Calculated properties

LAK run on wurtzite MgTe (P63mc), +3% biaxial strain in the (0001) plane, other dimensions held finished: strain energy Es = 15.90 meV atom⁻¹, average of the two in-plane principal stresses (tension taken as positive) = 2.309 GPa
PET-OMAD-S (machine-learned potential) run on wurtzite BeO (P63mc), +5.4% shear strain between [11-20] and [0001] finished: strain energy Es = 7.954 meV atom⁻¹, shear component of the stress tensor = 6.956 GPa
r2SCAN+SOC run on L10 AuCu (P4/mmm), +2% uniaxial strain along [100] (remark: doubtful) finished: strain energy Es = 1.734 meV atom⁻¹
LDA run on orthorhombic Al3N2P (Imm2, No. 44), under biaxial strain of -0.8% in the (001) plane finished: strain energy Es = 0.939 meV atom⁻¹, average of the two in-plane principal stresses (tension taken as positive) = -1.566 GPa
r2SCAN run on monoclinic magnesium zinc mercury oxide (MgZnHgO3) (P2/m, No. 10), +2% [001] uniaxial strain finished: strain energy Es = 0.860 meV atom⁻¹, uniaxial stress (tension positive) = 1.883 GPa
r2SCAN run on rhombohedral CdAl4As4S (R3m, No. 160), under biaxial strain of -0.5% in the (10-10) plane finished: strain energy Es = 0.524 meV atom⁻¹, average of the two in-plane principal stresses (tension taken as positive) = -0.727 GPa
PBEsol run on rhombohedral ZnAlPSe (R3m, No. 160), under biaxial strain of +2.4% in the (0001) plane finished: strain energy Es = 11.01 meV atom⁻¹, average of the two in-plane principal stresses (tension taken as positive) = 3.563 GPa
r2SCAN run on orthorhombic indium gallium sulfide (InGaS2) (Pmn21, No. 31), -1.6% [010] uniaxial strain finished: strain energy Es = 1.649 meV atom⁻¹, uniaxial stress (tension positive) = -1.381 GPa
SevenNet-l3i5 (machine-learned potential) run on GaAlNP (P3m1), -2.25% uniaxial strain along [11-20] finished: strain energy Es = 2.395 meV atom⁻¹, uniaxial stress (tension positive) = -2.173 GPa
PBEsol run on hexagonal zinc oxide (ZnO) (P63mc, No. 186), under biaxial strain of -0.5% in the (11-20) plane finished: strain energy Es = 0.337 meV atom⁻¹, average of the two in-plane principal stresses (tension taken as positive) = -0.909 GPa
r2SCAN-L run on tetragonal SnSi2Ge3 (I-4m2, No. 119), -2% [001] uniaxial strain finished: strain energy Es = 2.999 meV atom⁻¹, uniaxial stress (tension positive) = -1.542 GPa
PET-MAD-S 1.6 (machine-learned potential) run on tetragonal MgAg2SiSe4 (I-42m, No. 121), +3% [001] uniaxial strain finished: strain energy Es = 2.640 meV atom⁻¹, uniaxial stress (tension positive) = 1.156 GPa